ωB97M-V/SMD//B3LYP-D4 predicts that HF attack on a Ge(SiH₃)(OH)₂-SiH₃ cluster representing SiGe with Ge–Si bond rupture in aqueous medium (1 M etchant, +4 explicit H2O, direct reaction, no adduct formed) (remark: this method missed its lab check) has a Gibbs free energy of association of the separated reactants into the reactant complex at 25 °C of 18.5 kJ/mol, a TS1 Gibbs energy minus the sum of the isolated reactant Gibbs energies (Ge-F formation, Ge-Si scission, T = 25 °C) of 146.4 kJ/mol, a Gibbs energy with respect to the infinitely separated reactants of the intermediate with the bond cleaved and a new group attached to the centre at 25 °C of 144.8 kJ/mol, a relative Gibbs energy of TS2 (2 H transfers, 25 °C, separated reactants = 0) of 147.1 kJ/mol and a Gibbs free energy of the product complex relative to the separated reactants at 25 °C of -21.0 kJ/mol.

PBE0-D3(BJ)/SMD//B3LYP-D4 predicts that the aqueous cleavage of the Sn-O bond of Sn(OH)F2-OSn(OH)3 (a cluster model of SnO2) by F⁻ (3 further explicit waters, etchant at 1 mol/L, a path on which the metal first binds the new group) (remark: this method missed its lab check; includes the metal's uptake of water; the metal may hold too few waters; forms with a further bridge, which can be much lower, were left out) has a Gibbs free energy of association of the separated reactants into the reactant complex at 25 °C of -116.2 kJ/mol, a G(intermediate) − G(separated reactants) at 25 °C (bond intact, new non-aqua ligand on the metal) of -154.7 kJ/mol, a G_rel(TS2) at 25 °C (Sn–O bond rupture, isolated reactants = 0) of -89.7 kJ/mol and a Gibbs free energy of the product complex relative to the separated reactants at 25 °C of -118.2 kJ/mol.

ωB97M-V/SMD//B3LYP-D4 predicts that the aqueous cleavage of the Si-O bond of SiH2(GeH3)-OH (a cluster model of SiGe) by HF with H3O⁺ (3 further explicit waters, etchant at 1 mol/L, its parts already together, associative path) (remark: this method missed its lab check) has a Gibbs free energy of association of the separated reactants into the reactant complex at 25 °C of 25.1 kJ/mol, a G(TS1) − ΣG(isolated reactants) at 25 °C (Si–F bond formation and 3 H transfers) of 45.9 kJ/mol, a ΔGIM relative to the sum of the isolated reactants (adduct intermediate, T = 25 °C) of 1.5 kJ/mol and a Gibbs free energy of the product complex relative to the separated reactants at 25 °C of -3.4 kJ/mol.

ωB97M-V/C-PCM//B3LYP-D4 gives F⁻-induced Ge–O bond scission in the GeO₂ model cluster Ge(OH)₃-OGe(OH)₃ in water (microsolvated with 1 extra H2O, 1 mol·L⁻¹ etchant, associative (via adduct)) (remark: this method missed its lab check; with so few waters the separated reactants lie too high, so the etchant seems too reactive) a Gibbs free energy of association of the separated reactants into the reactant complex at 25 °C of -41.0 kJ/mol, a free energy of the Ge–F bond-forming transition state TS1 relative to the isolated reactants at 25 °C of -34.5 kJ/mol, a ΔGIM relative to the sum of the isolated reactants (adduct intermediate, T = 25 °C) of -58.9 kJ/mol, a G_rel(TS2) at 25 °C (Ge–O bond rupture, isolated reactants = 0) of 3.7 kJ/mol and a Gibbs free energy of the product complex relative to the separated reactants at 25 °C of -47.2 kJ/mol.

r2SCAN-D4/SMD//B3LYP-D4 gives the aqueous cleavage of the Si-H bond of SiH(CH3)2-H (a cluster model of hydrogen-rich SiC or SiCO) by water (direct mechanism in pure water, no adduct, 3 extra explicit H2O) (remark: this method missed its lab check) a Gibbs free energy of association of the separated reactants into the reactant complex at 25 °C of 20.8 kJ/mol, an activation free energy ΔG‡ for Si–H scission with Si–O bond formation and 4 H transfers at 25 °C (referenced to infinitely separated reactants) of 129.5 kJ/mol and a Gibbs free energy of the product complex relative to the separated reactants at 25 °C of -59.8 kJ/mol.

PBE0-D3(BJ)/SMD//B3LYP-D4 predicts that the Sn-O bond cleavage of cluster Sn(OH)₃-OSn(OH)₃ (modelling SnO₂) by aqueous oxalic acid (3 additional explicit H₂O, etchant at 1 mol L⁻¹, path starting with binding of the new group at the metal center) (remark: this method missed its lab check; includes the metal's uptake of water; the metal may hold too few waters; forms with a further bridge, which can be much lower, were left out) has a Gibbs free energy of association of the separated reactants into the reactant complex at 25 °C of -67.5 kJ/mol, a free energy of the Sn–O bond-forming transition state TS1 relative to the isolated reactants at 25 °C of -66.9 kJ/mol, a free-energy difference at 25 °C (first intermediate, with the bond intact and a non-water entering group attached to the metal, minus separated reactants) of -90.1 kJ/mol, a ΔG of TS2 vs. separated reactants (Sn–O formation, 25 °C) of -62.7 kJ/mol, a Gibbs free energy of the second intermediate (bond intact, new non-water ligand on the metal) relative to the separated reactants at 25 °C of -137.9 kJ/mol and a Gibbs free energy of the product complex relative to the separated reactants at 25 °C of -109.4 kJ/mol.

ωB97M-V/SMD//B3LYP-D4 gives hydrolysis of Si(OSiH₃)₃–OH (a cluster mimicking SiO₂) at the Si–O bond promoted by HF(aq) (3 added explicit waters, c(etchant) = 1 mol/L, along the associative path) (remark: this method missed its lab check) a Gibbs free energy of association of the separated reactants into the reactant complex at 25 °C of 23.5 kJ/mol, a G(TS1) − ΣG(isolated reactants) at 25 °C (Si–O bond formation and 3 H transfers) of 84.0 kJ/mol, a ΔGIM relative to the sum of the isolated reactants (adduct intermediate, T = 25 °C) of 61.3 kJ/mol, a G_rel(TS2) at 25 °C (Si–O bond rupture, isolated reactants = 0) of 64.4 kJ/mol and a Gibbs free energy of the product complex relative to the separated reactants at 25 °C of 28.4 kJ/mol.

LC-ωPBE-D3(BJ)/SMD//B3LYP-D4 predicts that the aqueous oxidation of the Ge-Si bond of Ge(SiH3)3-SiH3 (a cluster model of SiGe) by ClO⁻ (3 further explicit waters, etchant at 1 mol/L, multistep oxidation) (remark: this method missed its lab check) has a Gibbs free energy of association of the separated reactants into the reactant complex at 25 °C of 42.5 kJ/mol, a free energy of the Si–O bond-forming transition state TS1 relative to the isolated reactants at 25 °C of 54.8 kJ/mol, a G_rel (intermediate, scissile bond intact, 25 °C, zero at separated reactants) of 49.5 kJ/mol, a Gibbs energy of the second transition state relative to the separated reactants (Ge-O forms, Ge-Si breaks and O-Cl breaks, 25 °C) of 70.2 kJ/mol and a Gibbs free energy of the product complex relative to the separated reactants at 25 °C of -350.2 kJ/mol.